Computed values

Task: estimate the MACE-MPA-0 (machine-learned potential) result for the (100) TlIn4I5 surface (space group No. 71) (9.6 Å film).
Answer: surface energy γ 0.1 J/m2